CuPaSn2S5 [Cmc21] by r2SCAN+rVV10 → exfoliation energy without layer relaxation 63.8 meV/Å^2, interlayer distance in the bulk crystal 8.83 angstrom, minimum interatomic separation between neighbouring layers 3.21 angstrom
4H-ZnS [P63mc], (10-10) facet, terminated by half a plane of Zn2S2, with ZnS beneath, from the bulk band edges by hybrid DFT (HSE06) → conduction band minimum below the vacuum level 3.5 eV [experiment: ZnS (zincblende, F-43m): electron affinity 3.9 eV]
Ba2SnS4 [Ama2], (110) facet, S-terminated, with S and S beneath by r2SCAN+rVV10 → surface energy per unit area 0.5 J m⁻²
MgZnTe2 [P-4m2], Zn on Te's site by r2SCAN+rVV10 with HSE06 band edges → no-phonon line energy for electron trapping by the defect in charge state +1 1.31 eV, relaxation energy for electron capture in charge state +1 0.47 eV, avg. phonon energy (e⁻ capture at q = +1) 17 meV, Huang–Rhys factor S (lower bound, electron capture, q = +1) 27.4, classical energy barrier to non-radiative electron capture by the defect in charge state +1 0.38 eV, vertical emission energy for radiative electron capture by the +1 state 0.84 eV
Nb6Sn5 [Immm], (001) facet, Nb-terminated, with Sn beneath and, on the other side, terminated by 2 Sn, with 2 Nb beneath by DFT (r2SCAN) → mean E_surf 1.63 J m⁻², isotropic part of the mean tensile surface stress 1.4 N/m
Sc2SbTe [P63/mmc], (10-10) facet, terminated by Te (out of Sc2Te), with 2 Sc (out of Sc2Te) and 2 Sb beneath by r2SCAN+rVV10 → surface energy per unit area 0.9 J m⁻²
Sn2(SO4)3 [P-1], C on O's site, site 2i at 0.31 0.77 0.03, in the growth that favours it most by r2SCAN+rVV10 with HSE06 band edges (remark: further charges may be stable) → formation energy (charge 0, Fermi level at VBM) 4.64 eV, formation energy (charge -1, Fermi level at VBM) 6.90 eV, formation energy (charge -2, Fermi level at VBM) 9.55 eV
AgMg2InSe4 [I-42m], Li-on-Mg substitution (Li_{Mg}), at the defect's most favorable μ limit by r2SCAN+rVV10 with HSE06 band edges (remark: further charges may be stable) → energy of defect formation with the Fermi level at the gap centre 0.41 eV
NbV0.5P0.5O5 [Pnma], random alloy by DFT (r2SCAN) → formation enthalpy -2.7 eV/atom
BaPd2Si2 [Cmcm], (001) facet, terminated by half a plane of Ba, with Si beneath by DFT (r2SCAN) → surface energy per unit area 0.8 J m⁻²
eta-Ti3N2 [R-3m], (01-15) facet, Ti-terminated, with N beneath by DFT (r2SCAN) → workfunction 3.6 eV
SrVO3 [P21/m], (001) facet, O-terminated, with Sr beneath by r2SCAN+U → surface energy per unit area 0.5 J m⁻²
MgTa2Ir3Sb3 [Cc], O-on-Sb substitution (O_{Sb}), 4a site at (0.27, 0.42, 0.75) by r2SCAN with HSE06 band edges (remark: further charges may be stable) → acceptor ionization energy (1-/0) 0.18 eV, transition level ε(1-/0) measured down from the CBM 1.34 eV, transition level ε(3-/1-) measured from the VBM 0.71 eV, transition level ε(3-/1-) measured down from the CBM 0.81 eV
BaZnPF [P4/nmm], P-on-F antisite defect (P_{F}) by hybrid DFT (HSE06) (remark: further charges may be stable) → acceptor ionization energy (1-/0) 0.97 eV, transition level ε(1-/0) measured down from the CBM 0.26 eV
Fe2O(SO4)2 [C2/m], (110) surface, ending in half a plane of O over O, S, half a plane of O and Fe, from the bulk band edges by hybrid DFT (HSE06) → conduction band minimum below the vacuum level 6.0 eV
Sr2ZnSbP [P21/m], Li-on-Sr substitution (Li_{Sr}), at (0.19, 0.25, 0.4) on a 2e lattice site by hybrid DFT (HSE06) → acceptor ionization energy (1-/0) 0.01 eV, transition level ε(1-/0) measured down from the CBM 0.98 eV
Sc6IrSb2 [P-62m], (0001) facet, Sc3Sb2-terminated, with Sc3Ir beneath and, on the other side, Sc3Ir-terminated, with Sc3Sb2 beneath by DFT (r2SCAN) → mean E_surf 1.31 J m⁻², isotropic part of the mean tensile surface stress 0.9 N/m
Zn2WO4 [C2/c], Al on Zn's site, in the growth that favours it most by r2SCAN with HSE06 band edges → energy of defect formation with the Fermi level at the gap centre 2.07 eV
low-temperature monoclinic Na2B12H12, neutral Na vacancy (V_{Na}), under sodium-rich conditions by DFT (r2SCAN) → formation energy of the unrelaxed defect 5.20 eV, change in net magnetic moment 1 Bohr magnetons
Sr2Rh4Sn3Sb [P-4m2], (101) facet, terminated by 2 Sr, with RhSn beneath by DFT (r2SCAN) → workfunction 2.3 eV
Cu2HgSiSe2S2 [Fmm2], F-on-S substitution (F_{S}) by DD-RSH-CAM → transition level ε(1-/1+) measured from the VBM 1.41 eV, transition level ε(1-/1+) measured down from the CBM 0.30 eV
CaRhSn2 [Cmcm], neutral Rh vacancy (V_{Rh}), under rhodium-rich conditions by DFT (r2SCAN) → formation energy E_f 1.8 eV
InGaZnO4 [P2/m], Sn–vacancy complex (Sn_{In}–V_{Ga}), modeled as an ordered alloy by hybrid DFT (HSE06) (remark: v_Ga can rearrange into a lower defect) → E_bind (positive if bound) for (Sn_{In}–V_{Ga})²⁻ formed from Sn_{In}¹⁺ + V_{Ga}³⁻ 1.04 eV
Ge3(PO4)F3 [P1], (1-11) facet, terminated by O (out of OF), with GeOF beneath and, on the other side, terminated by F (out of OF), with O beneath by DFT (r2SCAN) → mean E_surf 0.28 J m⁻², isotropic part of the mean tensile surface stress 0.3 N/m